DFT results

When gaseous WF5(NEt2)⁻ (doublet, anion of: (diethylamido)pentafluorotungsten) is calculated with ωB97X-D3(BJ), the widest F–W–N angle is 180 °.
When gaseous WF4(NH2)⁻ (triplet, anion of: amidotetrafluorotungsten) is calculated with ωB97X-D3(BJ), the widest F–W–N angle is 118 °.
We ran ωB97X-D3(BJ) on gaseous WF3(NH2)⁻ (doublet, anion of: amidotrifluorotungsten) and found that its widest F–W–N angle is 167 °.